Ti substituting for Nb (site 2 of 4) in VNb4O12 in P1 (1 in 8) was studied in DFT (r2SCAN), where its net spin magnetisation per cell equals 1 μB and its largest on-site spin moment equals 0.786 μB.